DFT results

Crystal & Symmetry & Case & Theory & Result \\
\hline
CaRu$_{2}$Zn$_{2}$B & No. 123 & neutral missing B atom (VB), supercell size: 24 atoms, reference: pure elements & PBEsol & E$_{form}$ 2.3 eV \\
(001) Ru$_{2}$CoAl$_{2}$ surface & No. 139 & film thickness 7.0 Å & LDA & workfunction 3.4 eV \\